The Zn_Al–Zn_Al pair in wurtzite AlN (charge -1, spin 1/2, about Cs symmetry, nucleus: Zn with 4 N at 1.99 to 2.04 Å, part of the defect, 2.03 Å from the atom with the most spin) was studied in DD-PBE0 on HSE06 geometries, where its quadrupole coupling constant of ⁶⁷Zn equals 20.1 MHz and its spin-up minus spin-down electron count in the atom's Voronoi cell equals 0.031 electrons.

An O atom (bonded to 4 In; 3.60 Å from the defect) at an O vacancy (charge 0; the missing O was bonded to 4 In; nearest metals In at 1.9 Å, In at 2.2 Å, In at 2.3 Å, In at 2.7 Å and In at 3.9 Å) in amorphous oxide with a metal composition of In:Ga:Zn = 4:1:1 was studied in LAK on r²SCAN geometries (remark: such values missed their lab check; a learned potential made the glass), where its ¹⁷O quadrupole coupling constant (C_Q) equals -2.88 MHz.

Within B3LYP-D4/C-PCM, the aqueous cleavage of the Si-O bond of Si(OSiH3)2Cl-OSiH3 (a cluster model of SiO2) by water (helped by H3PO4) (3 further explicit waters, etchant at 1 mol/L, associative path) (remark: this method missed its lab check; a structure keeps a stray imaginary mode) is found to have a Gibbs free energy at 25 °C of the upper point relative to the lower point (points taken from the ωB97M-V barrier) of 74.3 kJ/mol.

Within DD-r²SCAN, the Tc_In defect in zinc blende InP (F-43m, #216) (total magnetic moment 2 μB for q = +2 and 1 μB for q = +1) (remark: such barriers missed their lab check, and real ones can be far lower) is found to have a classical hole capture barrier at charge +1 from the configuration coordinate diagram of 0.00 eV and a hole capture barrier from Marcus theory (initial charge state +1) of 0.00 eV.

Within PBE0-D3(BJ)//ωB97X-D3(BJ), the gas-phase abstraction Ir(MeCp)(chd) + F → Ir(cyclo[C(CH2)CHCHCHCH])(chd) + HF (chd: 1,3-cyclohexadiene) (remark: the same calculation in ωB97M-V missed its lab check on transition metals' reaction enthalpies) is found to have a reaction enthalpy ΔHr (298 K) of -177.2 kJ/mol.

The reaction Si-H* + P(NMe2)3 → Si-P(NMe2)2* + HNMe2 (ligand exchange on a hydrogen-ended surface) on hydrogen-passivated Si(100)-2×1 surface with one H bonded to each dimer Si atom (in-plane supercell area of 1.18 nm²) was studied in RPBE//r²SCAN+rVV10 (remark: not checked against measurements), where its transition-state energy above the adsorbed reactants equals 1.37 eV, its saddle-point energy relative to the reactant asymptote equals 1.69 eV and its overall barrier height including desorption, max(Ej − Ei) over all states i and later states j equals 1.69 eV.

the aqueous conversion of [WO2(C2H4NO2)(OH)2]⁻ (distorted octahedral, singlet, ligand bound by 1 O on N and 1 carbonyl O, protonated at amide N) to [WO3(C2H4NO2)]⁻ (trigonal bipyramidal, singlet, ligand bound by 1 O on N and 1 carbonyl O, protonated at amide N) (balanced by liquid water; ligand, in any protonation state: acetohydroxamate) was studied in PBE0-D3(BJ)/SMD//B3LYP-D4 with no outer waters (remark: not checked against measurements), where its ΔG° at 25 °C equals -3.6 kJ/mol.

A Zn atom (bonded to 4 O at 1.88 to 2.02 Å) in amorphous In-Zn oxide (In:Zn = 1:3) (defect-free, quenched sample 5) was studied in r²SCAN (remark: such values missed their lab check; a learned potential made the glass), where its C_Q(⁶⁷Zn) equals 23.9 MHz and its asymmetry parameter η of the electric field gradient tensor equals 0.45.

Within r²SCAN+rVV10//rev-vdW-DF2, TiCpCl3 adsorbed on Al-terminated Al3Ti(110) precovered with 17.1 Al per nm² (in-plane cell area 1.4 nm²) (remark: the same calculation in rev-vdW-DF2 missed its lab check on clean surfaces) is found to have a surface binding energy of the adsorbate, Eb (negative if bound) of -0.87 eV.

AbC BaC-stacked ZrSSe on ZrS2, with ZrSSe ordered Se-Zr-S from the bottom (stacking sequence read from the bottom up, capital letters denote anions, lattice-matched by strain) was studied in rev-vdW-DF2 (remark: not checked against measurements), where its Ev vs. top-surface vacuum level equals -5.949 eV and its E_CBM − E_vac (top side) equals -5.507 eV.

ZnS in the flat-layer P6_3/mmc-type hexagonal structure (planarity imposed), 50% of cation sites occupied by Mg (fully relaxed Zn24Mg24S48 supercell, one special quasi-random structure) was studied in LDA (remark: not checked against measurements), where its energy relative to the wurtzite phase equals 188.7 meV per formula unit.

gaseous Cr(CO)4(OH2) (name: aquatetracarbonylchromium) was studied in r²SCAN-D4//ωB97X-D3(BJ) (remark: not checked against measurements; the double hybrid and the other functionals disagree; a ground state's spin is unsure), where its IP_ad equals 7.58 eV.

the bimolecular gas-phase exchange TiHBr3 + SiH4 → TiH2Br2 + SiH3Br was studied in ωB97X-D3(BJ), where its d(Ti-Br) for the reacting bond of reactant 1 equals 2.30 angstrom, its Mayer bond order in reactant 1 of the Ti–Br bond involved in the reaction equals 1.20, its Hirshfeld charge of Ti in the first reactant equals 0.34 e, its length of the silicon–hydrogen bond that reacts in the second reactant equals 1.48 angstrom, its Mayer bond order of the reacting Si-H bond in the second reactant equals 0.96 and its q(Si) (Hirshfeld, second reactant) equals 0.29 e.

perovskite LaLuO3 ((111) film at +2% biaxial strain, space group P21/c) was studied in PBEsol (remark: not checked against measurements), where its lowest zone-center optical phonon frequency of the 20-atom cell without LO-TO splitting equals 77 cm⁻¹ and its highest Γ-point optical phonon frequency (20-atom cell, without LO-TO splitting) equals 624 cm⁻¹.

Within r²SCAN on r²SCAN+rVV10 geometries, a surface Ti atom (bonded to 9 Ti, and to O of the adsorbate; level with the adsorbate-free surface's top heavy atom) beside reacted EtOH (split into C2H5O (on Ti) and H (on Ti)) on Ti(0001) (clean surface) (0.84 nm⁻² coverage) (remark: other products may be lower) is found to have a Ti Bader charge (ground state) of 0.09 e and a Ti Bader charge (core-hole state, incl. hole charge) of -0.56 e.

CF4 on the fluorinated anatase TiO2(101) surface, terminal F 5.2 nm⁻², bridging F 5.2 nm⁻² (adsorbed as the whole molecule, 0.86 per square nanometre) was studied in r²SCAN+rVV10, where its surface deformation energy equals 0.00 eV, its distortion energy of the adsorbate, E_dist,ads equals 0.00 eV, its interaction energy of the deformed adsorbate and surface equals -0.24 eV, its adsorption energy contribution from nonlocal vdW correlation equals -0.16 eV, its ΔZPE of adsorption equals 0.01 eV and its highest adsorbate harmonic frequency equals 1243 cm⁻¹.

Within r²SCAN+rVV10, monolayer GaSe-type AlTe on a polar monolayer of α-In2Se3-type In2S3 (1×1 on 1×1 cells, the polar layer strained to fit, the polar layer's dipole towards GaSe-type AlTe, which lies on its fourfold side) (remark: not checked against measurements) is found to have an energy of the top of the valence band measured from the vacuum level on the upper side, at 0.19 of the distance from Γ to K of -5.473 eV, a layer-projected weight of the valence band maximum (VBM) on layer 1 from the bottom of 15 %, a layer-projected weight of the valence band maximum (VBM) on layer 2 from the bottom of 85 %, a conduction band edge at Γ with respect to the vacuum level above the slab of -4.459 eV, a layer 1 character of the conduction-band minimum (bottom layer = 1) of 86 % and a layer 2 character of the conduction-band minimum (bottom layer = 1) of 14 %.

The reaction La-O + CH3OH → La-OCH3 + H-O of one molecule with one La-O bond in amorphous La2O3 network (for one 2.41 Å bond chosen as representative, with 6 O around the La under attack and 4 La around the leaving O, at 95°, 98° and 110° to the bond) was studied in PBE0-D3(BJ) on r²SCAN+rVV10 geometries (remark: a learned potential made the glass), where its calculated gamma-point energy gap of the simulation cell before exposure to the molecule equals 5.65 eV.

Within LAK ΔSCF on r²SCAN geometries, an O atom (of a hydroxyl; neighbours In at 2.19 Å (which has 6 O), In at 2.39 Å (6 O), In at 2.42 Å (6 O); H at 0.972 Å; 0.97 Å from the defect) at interstitial H (charge -1; as a hydroxyl; nearest metals In at 2.5 Å, In at 2.6 Å, In at 2.7 Å, In at 2.7 Å and In at 3.0 Å) in amorphous oxide with a metal composition of In:Ga:Zn = 10:1:1 (remark: a learned potential made the glass; it may ionize in a larger cell; metals trap two of the electrons, and in HSE06 such forms are almost never as stable as charge +1; includes a lasting rearrangement of the glass; without the cell's charged background, about 0.2 eV higher per unit of positive charge) is found to have a core-electron binding energy shift ΔCEBE of O 1s from the O mean in the defect-free film of 1.17 eV.

the reaction Al(CH3)* + H* → Al* + CH4* on Al-terminated D023-ZrAl3(110) was studied in r²SCAN+rVV10//rev-vdW-DF2 (remark: this method puts whole depositions too far uphill), where its ΔE_rxn (species adsorbed separately) equals 0.12 eV.

Within PBEsol on r²SCAN geometries, the Mg_Pt defect in PtAl2 (Fm-3m, #225) (chemical-potential range limited by precipitation of the pure elements or by vacancies forming spontaneously, without other compounds as competing phases) (remark: not checked against measurements) is found to have a dissolution energy of Mg from bulk Mg (Pt-rich) of 3.89 eV and a dissolution energy of Mg from bulk Mg (Al-rich) of 1.30 eV.

Within ωB97M-V//ωB97X-D3(BJ), gaseous Co(CH3NC(CH2)NCH3)(Me-amd) (Me-amd: N,N'-dimethylacetamidinate) (remark: a ground state's spin is unsure) is found to have a multiplicity of the electronic ground state of 5.

Within HSE06, the V_N–As_N pair in wurtzite GaN (total magnetic moment 1 μB for q = +2 and 0 μB for q = +1) (remark: one charge is never the lowest (negative U)) is found to have a (+1/+2) CTL above the VBM of 0.45 eV and a (+1/+2) CTL below the CBM of 2.77 eV.

an O vacancy near the interface of La-doped HfO2/SiO2 on Si(001) (1.0 Å into the amorphous HfO2 from interface 2, the first interface of SiO2 with HfO2, total charge 0, reaction: the O vacancy + H2 → 2 H on its cations) was studied in r²SCAN (remark: one path at one site in one model; not checked against measurements), where its initial-state energy on the reaction path, measured from the bare neutral site and isolated H2 equals 0.16 eV, its transition-state energy, ETS, with the bare neutral site and H2 in the gas phase as the energy zero equals 0.60 eV and its relative energy of the final state (zero: separated neutral site and H2 gas molecule) equals -0.48 eV.